Calculated properties

zero-bias MIM junction of FE HfO2(001) (Pca2_1) with W(110) on both sides, 8 cation planes thick, bcc W strained to fit the film, abrupt single-domain model, polarization counted from cubic fluorite, with 1/2 O added for each outermost cation at its top interface, polarized toward the top interface
functional: PBEsol on r2SCAN+rVV10 geometries
remark: the same calculation in HSE06 missed its lab check
conduction-band offset from the electrode Fermi level (P away from the interface): 1.57 eV
electron injection barrier at the electrode to which the polarization points: 1.86 eV
Φp (P pointing away from the interface): 2.82 eV
hole Schottky barrier height with polarization pointing toward the interface: 2.53 eV